Crystal & Space group & System & Method & Remark & Result \\
\hline
a single W adatom on Cu(111) with Sb in a quarter of its top layer & - & - & RPBE & the same calculation in r2SCAN+rVV10 missed its lab check on metal adatoms; the adatom is metastable, as it's lower once it enters or rearranges the surface; functionals disagree on its spin; the added element's arrangement is assumed & adatom adsorption energy, E_ads = E(slab+atom) − E(slab) − E(atom) -3.104 eV \\
hexagonal La2O3 & P-3m1 & Zr on La's site next to interstitial O, charge +1, on the O site with 6 La at 2.73 Å, atom: O with 1 O at 1.47 Å, 1 Zr at 2.27 Å and 3 La at 2.50 to 3.11 Å, part of the defect & HSE06 ΔSCF on r2SCAN geometries & such values missed their lab check & O 1s binding energy minus its site-averaged value in the defect-free lattice 3.10 eV \\
zinc blende Ge₀.₅Si₀.₅ & #216 & Cᵢ, ordered model, q = +1, S = 1/2, without phonon-carrier scattering & PBEsol (partly with r2SCAN force constants) + T-matrix and Boltzmann transport & the same calculation in r2SCAN missed its lab check on dopants that give free carriers; leaves out scattering by the defect's spin or reorientation; from a small supercell, whose images affect the defect strongly; the real, disordered material conducts heat much less well & k_L (300 K, defect conc. 1e17 cm⁻³) 108 W/m-K; lattice thermal conductivity (LTC) with 1 × 10^18 defects/cm^3 at T = 300 K 100 W/m-K; 300 K lattice thermal conductivity at a defect density of 1E19 cm-3 75.6 W/m-K; lattice thermal conductivity κ_L (300 K, 1e20 defects/cm³) 38.1 W/m-K; phonon thermal conductivity at 300 K and a defect density of 1 × 10²¹ cm⁻³ 14.0 W/m-K \\
4H-SiC & P63mc & Y on Si's site, on the quasi-cubic site of Si, net spin 0 μB at charge +1 and 1 μB at charge 0 & r2SCAN & the spin is unsure; may be a broken-symmetry spin state; one charge would lose its carrier to a band; such energies were too low in their lab check & vertical PL energy, conduction band electron captured by the defect at q = +1 2.38 eV; optical ionization energy (vertical) for hole detrapping from charge +1 0.22 eV \\
single-layer MoS₂ nanosheet & - & one impact of a neutral 25 eV F atom, 0 K slab, normal-incidence trajectory whose line lies 1.44 Å and 1.89 Å from two S atoms at the top, taken at the projectile's force maximum & RPBE on r2SCAN geometries & not checked against measurements; one trajectory, not a mean & potential energy V (zero for the slab at rest with the projectile far away) 5.92 eV \\
α-cristobalite SiO₂(101) with a single-silanol density of 4.9 nm⁻² & - & band of the Si-O stretch of O bonded to Mo and Si (mixed with the symmetric Mo-O stretch of O bonded to Mo; Mo-O stretch of O bonded to Mo and Si; one mode per cell) at the reacting site after the step O-SiMe3* + MoO2Cl2 → O-MoO2Cl* + SiMe3Cl (earlier: SiMe3(NMe2) binds at O-H and loses NMe2 as HNMe2), 1.6 nm² supercell & r2SCAN+rVV10 & not checked against measurements; the product may have lower forms & out-of-plane IR intensity per cell 280 km/mol \\
β-Si₃N₄(0001) functionalized with 6.0 NH₂ and 6.0 NH per square nanometer & - & reaction N-H* + Cu(hfac)(vtms) → N-Cu(vtms)* + Hhfac (first ligand exchange; vtms = vinyltrimethylsilane), 1.50 nm² surface cell & r2SCAN+rVV10 & - & change in outward dipole moment per cell from the pre-reaction to the post-reaction surface (any gaseous product removed) 0.11 e Å \\
amorphous multicomponent oxide with In, Ga and Zn cations in a mole ratio of 1:3:6 & - & O atom (bonded to 2 In and 1 Zn; to 3 In and 1 Zn without the defect; 2.87 Å from the defect) at an O vacancy (charge +2; the missing O was bonded to 1 In and 3 Zn; nearest metals Zn at 2.0 Å, Zn at 2.0 Å, In at 2.4 Å, Zn at 2.5 Å and Zn at 2.9 Å) & HSE06 on r2SCAN geometries & such values missed their lab check; a learned potential made the glass & nuclear quadrupole coupling constant C_Q of ¹⁷O 5.10 MHz \\